DFT results

Crystal & Symmetry & Case & Theory & Remark & Surface energy [J/m2] \\
\hline
D1a Ni4Mo & - & (101) face, without spin polarization & r2SCAN meta-GGA & - & 2.97 \\
rock-salt BiY & - & (100) face & r2SCAN+rVV10 & - & 0.69 \\
ThSi & No. 63 & (131) face & DFT (PBE) & - & 1.26 \\
B2 RhY & - & (211) face & r2SCAN+rVV10 & - & 1.74 \\
CsCl-type MnV & - & (110) face & r2SCAN meta-GGA & - & 2.24 \\
TiSiSe & No. 62 & (101) face & r2SCAN+rVV10 & - & 1.02 \\
Th3Ga2 & P4/mbm & (110) surface & DFT (PBE) & - & 1.27 \\
LaRhGe & Pnma & (100) surface & r2SCAN meta-GGA & - & 1.00 \\
Pd2Rb & No. 227 & (111) face, differently terminated & r2SCAN+rVV10 & - & 0.76 \\
AcOs & Cmcm & (010) surface & DFT (PBE) & - & 0.48 \\
ScGaTe3 & P63/mcm & (0001) surface & r2SCAN meta-GGA & - & 0.01 \\
B2 RuTi & - & (211) face & r2SCAN+rVV10 & - & 3.31 \\
OsHf3 & No. 221 & (110) face, differently terminated & DFT (PBE) & perhaps lowered by a distortion & 1.68 \\
Li3OCl & Pm-3m & (310) surface & r2SCAN+rVV10 & - & 0.77 \\
Sn3NiBa & No. 107 & (001) face, without spin polarization & r2SCAN+rVV10 & - & 0.93 \\
NiCaH3 & No. 221 & (211) face, without spin polarization & r2SCAN+rVV10 & - & 1.18 \\